Calculated properties

[r²SCAN] LuNiGa4 (Cmcm): density ρ = 8.71 g/cm3, decomposition energy ΔEd (compound minus competing phases) = -2 meV/atom, E_coh per atom = 3.90 eV/atom, density of states at the Fermi level = 0.27 per eV per atom
[r2SCAN+rVV10] monoclinic Ag2GeS2Te (Cc): calculated energy band gap = 0.6 eV
[r2SCAN+rVV10] triclinic BiN9 (P-1), (010) facet, against: Si: semilocal IP = 7.23 eV, electron affinity χ from a semilocal functional = 4.79 eV
[HSE06+D3] triclinic Ag4Hg3Se9Sn2 (P1): heat of formation = -0.3 eV/atom
[r²SCAN] cubic BeRu2Ta (Fm-3m): calculated energy band gap = 0.0 eV
[r2SCAN, against HSE06's band edges] 15R-ZnS (R3m), Sb on S's site: energy of the defect's acceptor level (E_VBM = 0) = 1.61 eV, distance of the deepest charge transition level from the closer band edge = 1.61 eV
[r²SCAN] tetragonal La5Si4 (P41212), (102) facet: E_vac − EF = 3.0 eV
[r2SCAN+rVV10] orthorhombic AgTeY2 (Cmcm): heat of formation = -0.9 eV/atom